Computed values

DFT-r2SCAN run on Al-site W at the [1-10] symmetric tilt Σ3 (111) grain boundary in CsCl-type NiAl, substitutional at the most compressed Al site, one solute per 0.57 nm² (remark: not checked against measurements) finished: segregation energy relative to a substitutional site in bulk NiAl (negative = favorable segregation) = 0.02 eV